Calculations on the reaction O-AlMe2* + tBuOH → O-AlMe(OtBu)* + CH4 (co-reactant's ligand exchange; following O-H* + AlMe3 → O-AlMe2* + CH4; the grafted Al is bonded to one O and one OH of the surface) on α-cristobalite SiO2(101) with 4.9 single silanols per nm² (1.63 nm² cell) with r2SCAN+rVV10 yield a d(Al–O) of the new bond in the product of 1.72 Å and a d(H–O) of the new bond in the product of 0.98 Å.